First-principles data

Task: estimate the r2SCAN result for NbPd5As (P4/mmm).
Answer: 4p orbital population per As atom (occupied states) 3.6 and EF-referenced center of mass of the occupied As 4p partial DOS -4.98 eV

Q: What does r2SCAN give for N₃Na₂Re (#36)?
A: The 5d orbital population per Re atom (occupied states) is 4.3, the barycentre of the filled part of the Re 5d band referenced to the valence band edge Ev is -4.24 eV, the 2p orbital population per N atom (occupied states) is 4.1 and the barycentre of the filled part of the N 2p band referenced to the valence band edge Ev is -2.29 eV.

Q: What does r2SCAN give for HfIn₆La (#123)?
A: The 5d orbital population per La atom (occupied states) is 2.5, the EF-referenced center of mass of the occupied La 5d partial DOS is -2.35 eV, the 4f orbital population per La atom (occupied states) is 0.2, the EF-referenced center of mass of the occupied La 4f partial DOS is -1.14 eV, the 5d orbital population per Hf atom (occupied states) is 3.2 and the EF-referenced center of mass of the occupied Hf 5d partial DOS is -2.19 eV.

Q: What does r2SCAN give for O₁₀Pa₄Pu (#166)?
A: The 6d orbital population per Pa atom (occupied states) is 1.4, the EF-referenced center of mass of the occupied Pa 6d partial DOS is -6.95 eV, the 5f orbital population per Pa atom (occupied states) is 1.7, the EF-referenced center of mass of the occupied Pa 5f partial DOS is -3.40 eV, the 6d orbital population per Pu atom (occupied states) is 1.1 and the EF-referenced center of mass of the occupied Pu 6d partial DOS is -6.00 eV.

Q: What does r2SCAN give for In₃IrY₄ (#123)?
A: The 4d orbital population per Y atom (occupied states) is 2.1, the EF-referenced center of mass of the occupied Y 4d partial DOS is -2.28 eV, the 5d orbital population per Ir atom (occupied states) is 8.0, the EF-referenced center of mass of the occupied Ir 5d partial DOS is -2.71 eV, the 5s orbital population per In atom (occupied states) is 1.2 and the EF-referenced center of mass of the occupied In 5s partial DOS is -5.82 eV.

Task: estimate the r2SCAN+U result for Mg2CoF6 (R3).
Answer: 3d orbital population per Co atom (occupied states) 7.1, barycentre of the filled part of the Co 3d band referenced to the valence band edge Ev -2.06 eV, 2p orbital population per F atom (occupied states) 5.8 and barycentre of the filled part of the F 2p band referenced to the valence band edge Ev -3.80 eV

Q: What does r2SCAN give for DyNiGa4 (Cmcm)?
A: The 5d orbital population per Dy atom (occupied states) is 2.3, the EF-referenced center of mass of the occupied Dy 5d partial DOS is -2.97 eV, the 3d orbital population per Ni atom (occupied states) is 8.9, the EF-referenced center of mass of the occupied Ni 3d partial DOS is -2.44 eV, the 4s orbital population per Ga atom (occupied states) is 1.1 and the EF-referenced center of mass of the occupied Ga 4s partial DOS is -6.67 eV.

Task: estimate the r2SCAN result for Ba₂Rh₄SbSn₃ (#115).
Answer: 5p orbital population per Sn atom (occupied states) 2.8, EF-referenced center of mass of the occupied Sn 5p partial DOS -2.88 eV, 5s orbital population per Sb atom (occupied states) 1.6, EF-referenced center of mass of the occupied Sb 5s partial DOS -9.73 eV, 5p orbital population per Sb atom (occupied states) 3.5 and EF-referenced center of mass of the occupied Sb 5p partial DOS -3.32 eV

Task: estimate the r2SCAN+rVV10 result for C13H12ClCuN9S (Cmc21).
Answer: 3d orbital population per Cu atom (occupied states) 9.3, barycentre of the filled part of the Cu 3d band referenced to the valence band edge Ev -2.42 eV, 2p orbital population per C atom (occupied states) 2.6, barycentre of the filled part of the C 2p band referenced to the valence band edge Ev -5.69 eV, 2p orbital population per N atom (occupied states) 3.7 and barycentre of the filled part of the N 2p band referenced to the valence band edge Ev -5.72 eV

Q: What does r2SCAN give for Ba₂CF₂O₃ (#60)?
A: The 2p orbital population per F atom (occupied states) is 5.8 and the barycentre of the filled part of the F 2p band referenced to the valence band edge Ev is -2.82 eV.

Q: What does r2SCAN give for BaNiS₃U (#63)?
A: The 5p orbital population per Ba atom (occupied states) is 6.0, the barycentre of the filled part of the Ba 5p band referenced to the valence band edge Ev is -13.90 eV, the 3d orbital population per Ni atom (occupied states) is 8.9, the barycentre of the filled part of the Ni 3d band referenced to the valence band edge Ev is -1.53 eV, the 6d orbital population per U atom (occupied states) is 2.6 and the 5f orbital population per U atom (occupied states) is 3.0.

Q: What does r2SCAN+rVV10 give for C20H28CoN4O12 (P-1)?
A: The 2p orbital population per N atom (occupied states) is 3.8, the barycentre of the filled part of the N 2p band referenced to the valence band edge Ev is -5.87 eV, the 1s orbital population per H atom (occupied states) is 0.5, the barycentre of the filled part of the H 1s band referenced to the valence band edge Ev is -7.49 eV, the 3d orbital population per Co atom (occupied states) is 7.2 and the barycentre of the filled part of the Co 3d band referenced to the valence band edge Ev is -1.73 eV.

Task: estimate the r2SCAN result for NaO₆OsSr₃ (#167).
Answer: 5d orbital population per Os atom (occupied states) 5.3, barycentre of the filled part of the Os 5d band referenced to the valence band edge Ev -4.22 eV, 2p orbital population per O atom (occupied states) 5.2 and barycentre of the filled part of the O 2p band referenced to the valence band edge Ev -3.02 eV

Q: What does r2SCAN+rVV10 give for BiP₂Se₆Tl (#14)?
A: The 6s orbital population per Tl atom (occupied states) is 1.9, the barycentre of the filled part of the Tl 6s band referenced to the valence band edge Ev is -3.98 eV, the 6p orbital population per Tl atom (occupied states) is 1.0, the 6s orbital population per Bi atom (occupied states) is 2.0, the barycentre of the filled part of the Bi 6s band referenced to the valence band edge Ev is -10.45 eV and the 6p orbital population per Bi atom (occupied states) is 2.3.

Task: estimate the r2SCAN result for As₂Sb₃Sc₆Te (#12).
Answer: 3d orbital population per Sc atom (occupied states) 1.8, EF-referenced center of mass of the occupied Sc 3d partial DOS -2.69 eV, 5s orbital population per Sb atom (occupied states) 1.6, EF-referenced center of mass of the occupied Sb 5s partial DOS -9.63 eV, 5p orbital population per Sb atom (occupied states) 4.0 and EF-referenced center of mass of the occupied Sb 5p partial DOS -2.74 eV

Task: estimate the r2SCAN result for In₂LaZn (#63).
Answer: 5s orbital population per In atom (occupied states) 1.2, EF-referenced center of mass of the occupied In 5s partial DOS -5.98 eV, 5p orbital population per In atom (occupied states) 2.4 and EF-referenced center of mass of the occupied In 5p partial DOS -2.78 eV

Task: estimate the r2SCAN result for Na₃NdPm₂S₆ (#12).
Answer: 5d orbital population per Nd atom (occupied states) 1.8, 5d orbital population per Pm atom (occupied states) 1.8, 3p orbital population per S atom (occupied states) 4.9 and barycentre of the filled part of the S 3p band referenced to the valence band edge Ev -1.33 eV

Q: What does r2SCAN give for AgZn2GaSe4 (Pm)?
A: The 4p orbital population per Ga atom (occupied states) is 1.7, the 4p orbital population per Se atom (occupied states) is 4.9 and the EF-referenced center of mass of the occupied Se 4p partial DOS is -3.50 eV.

Task: estimate the r2SCAN+rVV10 result for ordered Mg₀.₅Hg₀.₅Se (#33).
Answer: 5d orbital population per Hg atom (occupied states) 10, barycentre of the filled part of the Hg 5d band referenced to the valence band edge Ev -6.08 eV, 4p orbital population per Se atom (occupied states) 5.2 and barycentre of the filled part of the Se 4p band referenced to the valence band edge Ev -1.88 eV

Task: estimate the r2SCAN+rVV10 result for C₁₈H₂₆Lu₂N₂O₂₀ (#2).
Answer: 4f orbital population per Lu atom (occupied states) 14, barycentre of the filled part of the Lu 4f band referenced to the valence band edge Ev -1.47 eV, 2p orbital population per C atom (occupied states) 2.5, barycentre of the filled part of the C 2p band referenced to the valence band edge Ev -4.67 eV, 2p orbital population per O atom (occupied states) 4.8 and barycentre of the filled part of the O 2p band referenced to the valence band edge Ev -2.96 eV

Task: estimate the r2SCAN result for Co₂Zr₃ (#12).
Answer: 4d orbital population per Zr atom (occupied states) 3.1, EF-referenced center of mass of the occupied Zr 4d partial DOS -1.95 eV, 3d orbital population per Co atom (occupied states) 7.8 and EF-referenced center of mass of the occupied Co 3d partial DOS -2.08 eV

Task: estimate the r2SCAN+rVV10 result for C2H12O4S (P21/c).
Answer: 3p orbital population per S atom (occupied states) 2.7 and barycentre of the filled part of the S 3p band referenced to the valence band edge Ev -4.23 eV

Task: estimate the r2SCAN+rVV10 result for Mo₂RuTe₄ (#1).
Answer: 4d orbital population per Ru atom (occupied states) 7.3, barycentre of the filled part of the Ru 4d band referenced to the valence band edge Ev -3.18 eV, 4d orbital population per Mo atom (occupied states) 5.3, barycentre of the filled part of the Mo 4d band referenced to the valence band edge Ev -2.70 eV, 5s orbital population per Te atom (occupied states) 1.8 and barycentre of the filled part of the Te 5s band referenced to the valence band edge Ev -11.58 eV

Task: estimate the r2SCAN+rVV10 result for AuTe₃ThTl (#63).
Answer: 6s orbital population per Tl atom (occupied states) 1.9, barycentre of the filled part of the Tl 6s band referenced to the valence band edge Ev -4.94 eV, 6p orbital population per Tl atom (occupied states) 1.1, 5d orbital population per Au atom (occupied states) 9.7, barycentre of the filled part of the Au 5d band referenced to the valence band edge Ev -4.05 eV and 6d orbital population per Th atom (occupied states) 2.5

Q: What does r2SCAN give for Ag₃Ba₄Zn (#25)?
A: The 5p orbital population per Ba atom (occupied states) is 6.0, the EF-referenced center of mass of the occupied Ba 5p partial DOS is -14.45 eV, the 4d orbital population per Ag atom (occupied states) is 9.9, the EF-referenced center of mass of the occupied Ag 4d partial DOS is -4.97 eV, the 3d orbital population per Zn atom (occupied states) is 10 and the EF-referenced center of mass of the occupied Zn 3d partial DOS is -7.34 eV.

Q: What does r2SCAN+rVV10 give for Pu₂Rb₃Se₆Th (#12)?
A: The 4p orbital population per Rb atom (occupied states) is 6.0, the EF-referenced center of mass of the occupied Rb 4p partial DOS is -12.61 eV, the 6d orbital population per Th atom (occupied states) is 2.3, the 5f orbital population per Th atom (occupied states) is 0.6, the EF-referenced center of mass of the occupied Th 5f partial DOS is -3.10 eV and the 6d orbital population per Pu atom (occupied states) is 1.8.

Q: What does r2SCAN give for LiSr2InGe2 (Pnma)?
A: The 4p orbital population per Ge atom (occupied states) is 3.7 and the EF-referenced center of mass of the occupied Ge 4p partial DOS is -1.94 eV.

Q: What does r2SCAN+rVV10 give for CsGeSbTe₃ (#11)?
A: The 5p orbital population per Cs atom (occupied states) is 6.0, the barycentre of the filled part of the Cs 5p band referenced to the valence band edge Ev is -9.17 eV, the 4s orbital population per Ge atom (occupied states) is 1.7, the barycentre of the filled part of the Ge 4s band referenced to the valence band edge Ev is -7.58 eV, the 4p orbital population per Ge atom (occupied states) is 2.3 and the 5s orbital population per Sb atom (occupied states) is 2.0.

Q: What does r2SCAN+U give for Ba₃Cr₂NpO₉ (#164)?
A: The 5f orbital population per Np atom (occupied states) is 3.6, the barycentre of the filled part of the Np 5f band referenced to the valence band edge Ev is -2.61 eV, the 2p orbital population per O atom (occupied states) is 5.0 and the barycentre of the filled part of the O 2p band referenced to the valence band edge Ev is -2.87 eV.

Q: What does r2SCAN give for Ga₁₂PtSc₄ (#229)?
A: The 4p orbital population per Ga atom (occupied states) is 2.2 and the EF-referenced center of mass of the occupied Ga 4p partial DOS is -3.98 eV.

Task: estimate the r2SCAN result for PdRhSi₂Sr (#119).
Answer: 4d orbital population per Rh atom (occupied states) 8.5, EF-referenced center of mass of the occupied Rh 4d partial DOS -3.08 eV, 4d orbital population per Pd atom (occupied states) 9.3, EF-referenced center of mass of the occupied Pd 4d partial DOS -4.22 eV, 3p orbital population per Si atom (occupied states) 3.0 and EF-referenced center of mass of the occupied Si 3p partial DOS -3.46 eV

Q: What does r2SCAN+rVV10 give for Rb2PaI2Br4 (I4/mmm)?
A: The 4p orbital population per Rb atom (occupied states) is 6.0, the barycentre of the filled part of the Rb 4p band referenced to the valence band edge Ev is -11.82 eV, the 6d orbital population per Pa atom (occupied states) is 2.4, the 5f orbital population per Pa atom (occupied states) is 1.9, the barycentre of the filled part of the Pa 5f band referenced to the valence band edge Ev is -1.22 eV and the 5p orbital population per I atom (occupied states) is 5.3.